Simulation summary

We ran r2SCAN+rVV10 on K3Ce3PaSe8 (R-3m) and found that its shortest Pa–Se distance is 2.88 Å, its shortest Ce–Se distance is 2.98 Å and its shortest K–Se distance is 3.32 Å.